Calculated properties

formula	system	functional	remark	¹⁷O quadrupole coupling C_Q (eQV_zz/h) [MHz]
amorphous Ga-Zn mixed oxide with a molar Ga-to-Zn ratio of 2:1	O atom (bonded to 3 Ga and 1 Zn; 2.90 Å from the defect) at an O vacancy holding two H (charge +2; as one H on metal and a hydroxyl; the missing O was bonded to 2 Ga and 1 Zn; nearest metals Ga at 1.7 Å, Zn at 2.0 Å, Ga at 2.5 Å, Zn at 2.9 Å and Ga at 3.1 Å)	LAK on r²SCAN geometries	such values missed their lab check; a learned potential made the glass; includes a lasting rearrangement of the glass	-3.42